| Formula | Symmetry | System | Theory | Remark | Result |
|---|---|---|---|---|---|
| 4H-SiC | #186 | fluorine-arsenic pair (FC–AsSi), 4H polytype, charge +1, spin 1/2, on the hexagonal site of Si and the quasi-cubic site of C, about C1 symmetry, nucleus: Si with 4 C at 1.88 to 1.89 Å, 2.94 Å from the atom with the most spin | DD-PBE0 on HSE06 geometries | - | local spin population from Voronoi analysis 0.027 electrons |
| hafnium zirconium oxide HfZrO₄ | #7 | tungsten-lanthanum pair (WHf–LaZr), polar orthorhombic phase, Hf and Zr in alternate (001) planes, charge -1, spin 1, about C1 symmetry, nucleus: Zr with 7 O at 2.04 to 2.25 Å, 3.43 Å from the atom with the most spin | PBEsol on HSE06 geometries | - | local spin population from Voronoi analysis 0.010 electrons |
| m-HfO₂ | - | copper-tin pair (Cuᵢ–Sn_Hf), charge +2, spin 1/2, about C1 symmetry, nucleus: Hf with 7 O at 2.05 to 2.21 Å, 2.96 Å from the atom with the most spin | PBEsol on HSE06 geometries | - | local spin population from Voronoi analysis -0.002 electrons |
| diamond cubic Si | - | tellurium-bismuth pair (TeSi–BiSi), charge 0, spin 1/2, about C3v symmetry, nucleus: Si with 4 Si at 2.35 to 2.36 Å, 5.72 Å from the atom with the most spin, mean of 6 alike | r2SCAN on HSE06 geometries | probably depends on the cell's size | local spin population from Voronoi analysis 0.007 electrons |
| monoclinic ZrO2 | P21/c | Cl on O's site next to Nb on Zr's site, charge -1, spin 1/2, on the O site with 3 Zr at a mean 2.09 Å, about C1 symmetry, nucleus: Zr with 6 O at 2.03 to 2.26 Å and 1 Cl at 2.61 Å, 3.62 Å from the atom with the most spin | DD-PBE0 on HSE06 geometries | - | local spin population from Voronoi analysis 0.002 electrons |
| ZB GaAs | - | chromium replacing gallium (CrGa), charge 0, spin 3/2, about C3v symmetry, nucleus: As with 4 Ga at 2.45 Å, 6.25 Å from the atom with the most spin, mean of 3 alike | hybrid DFT (HSE06) | - | local spin population from Voronoi analysis -0.001 electrons; site-projected net spin of s character (PAW sphere) 0.001 electrons; p-projected spin magnetization within the atom's PAW sphere -0.002 electrons |
| cubic Y₂O₃ | - | vacancy-zirconium pair (VO–ZrY), charge 0, spin 1/2, on the Y site with 6 O at a mean 2.28 Å, about C1 symmetry, nucleus: Y with 5 O at 2.26 to 2.32 Å, 3.75 Å from the atom with the most spin | hybrid DFT (HSE06) | - | local spin population from Voronoi analysis 0.152 electrons; site-projected net spin of s character (PAW sphere) 0.013 electrons; p-projected spin magnetization within the atom's PAW sphere 0.027 electrons; atomic d spin population ρd (PAW sphere) 0.048 electrons; Nf↑ − Nf↓ in the atom's PAW sphere 0.001 electrons |